Computed values

Compound	System	Theory	Remark	Result
Si	substitutional Pt atom complexed with the C interstitial (Pt_Si–C_i), M_tot = 1 μ_B at q = +1, M_tot = 0 μ_B at q = 0, metastable state at q = 0	HISS	the same atoms are lower as another defect; a lower electronic state was found; such barriers missed their lab check, and real ones can be far lower	Eb (Marcus), electron capture, q = +1 0.97 eV; classical hole capture barrier at charge 0 from the configuration coordinate diagram 0.60 eV; Marcus hole-capture barrier, q = 0 0.56 eV
hexagonal La2O3	Sb atom occupying a La lattice site (Sb_La), S = 1/2 center, net charge +1, symmetry ~C3v	r2SCAN on HSE06 geometries	this charge is never the stable one	summed spin population Σρ(La) 0.03 electrons; summed spin population Σρ(O) 0.61 electrons; summed spin population Σρ(Sb) 0.36 electrons